Calculated properties

r²SCAN molecular dynamics predicts that the recoil ejection of Ge from the surface of Si0.5Ge0.5(100)-(2×1), with one H on each dimer atom (kick along the outward normal to the Ge atom, which has 3 Ge-Ge and 1 Ge-Si bonds to the surface and lies 2.66 Å below the highest atom, 1.22 nm² cell at 0 K, one trajectory after a recoil of 11.21 eV) has a Ge rise (t = 87.49 fs) of 3.56 Å, a Ge rise (t = 102.89 fs) of 4.00 Å, a Ge rise (t = 124.89 fs) of 4.55 Å, a Ge rise (t = 149.09 fs) of 5.04 Å, a Ge rise (t = 177.69 fs) of 5.50 Å and a Ge rise (t = 217.29 fs) of 6.02 Å.